First-principles data

| formula | symmetry | case | method | remark | calculated band gap [eV] | experiment |
|---|---|---|---|---|---|---|
| Nb4W3 | R-3m | - | hybrid DFT (HSE06) | - | 0.00 | - |
| NiCu₄ | I4/m | (110) facet, 11.9 Å film | DFT-PBEsol | - | 0.00 | bulk Cu0.8Ni0.2 (alloy): band gap = 0 eV (metallic, no gap) |
| AuSbTe | C2/c | - | DFT-PBEsol | doubtful: it relaxed to a cell whose proportions differ from the given one's by over 8% | 0.00 | - |
| La3Pd2Si2N3 | I4/mmm | (100) surface, 7.7 Å film | hybrid DFT (HSE06) | - | 0.00 | - |
| CaAuIn | Pnma | (100) facet, 10.9 Å film | r2SCAN+D4 | - | 0.00 | - |
| GeC | P2/m | sheet, 3 layers | HISS | - | 0.72 | - |
| Na2CN2 | C2/m | (010) surface, 19.8 Å film | HISS | - | 4.44 | - |
| V3W2Mo3 | Immm | (100) surface, 7.7 Å film | DFT (r2SCAN) | - | 0.00 | - |
| Ba2NiF6 | P-3m1 | (10-10) surface, 9.9 Å film | DFT-PBEsol | - | 1.47 | - |
| ZrSe2I2 | C2/m | sheet, 1 layer | HSE06+D3 | - | 2.21 | - |
| ZrCu3 | P63/mmc | (10-10) surface, 9.7 Å film | DFT-PBEsol | - | 0.00 | - |
| Zr₃NbTa₂Au₄ | Amm2 | - | HSE12 | - | 0.00 | - |
| Mg₂ScPd | F4̄3m | (110) facet, 9.4 Å film | hybrid DFT (HSE06) | - | 0.00 | - |
| Pd₄CuSn | C2/m | - | hybrid DFT (HSE06) | - | 0.00 | - |
| Pd₄Au₃ | Immm | (010) facet, 5.9 Å film | HISS | - | 0.00 | - |
| Zr₂PtPdGa₂ | P6̄m2 | (112̄0) facet, 4.5 Å film | hybrid DFT (HSE06) | - | 0.00 | - |